Simulation summary

[DFT-r2SCAN] Sc2HfCo2 in Cmmm: Hf NQCC (absolute value) = 110 MHz, frequency of the uppermost Hf NQR line = 23.6 MHz, EFG Vzz (Co) = 0.41 ×10²¹ V/m², η of the EFG at Co = 0.09, Co NQCC (absolute value) = 4.15 MHz, frequency of the uppermost Co NQR line = 0.888 MHz